[r2SCAN] Dy2O3 (space group Ia-3), interstitial Al (remark: this charge state isn't settled): Bader charge of the Al atom in charge state 0 = 1.34 e, Bader charge of the Al atom in charge state -1 = 0.34 e
[r2SCAN+rVV10] amorphous SiO2 with 4.1 OH per nm², tetrakis(dimethylamido)hafnium adsorbed on a full inhibitor layer of pivalic acid (bound by tBuCOOH + OH* → C5H9O2* + H2O; 2.8 per nm²), less one molecule per cell,, 1.45 nm² cell (remark: one patch of a glass that a learned potential made; the slab has a lower form): nearest-neighbor distance from the molecule's H to surface Si = 3.09 Å, height of the precursor Hf atom above the topmost heavy atom of the undisturbed layer = -0.3 Å, adsorbate net charge from Bader analysis = 0.03 e
[PBEsol (partly with r2SCAN force constants) + T-matrix and Boltzmann transport] zinc-blende boron monophosphide (space group F-43m), point defect Sb_P, charge q = 0, n_def = 1×10²⁰ cm⁻³ (remark: the same calculation in r2SCAN missed its lab check): lattice thermal conductivity κL at 200 K = 229 W/(m·K), lattice thermal conductivity κL at 400 K = 118 W/(m·K), lattice thermal conductivity κL at 600 K = 84.9 W/(m·K)
[scalar-relativistic ωB97M-V] isolated neutral F–Ti atom pair, lowest-energy spin-unrestricted solution found (remark: unlike r2SCAN's): net number of unpaired electrons at 1 Å = 1, net number of unpaired electrons at 1.4 Å = 1, net number of unpaired electrons at 1.5 Å = 1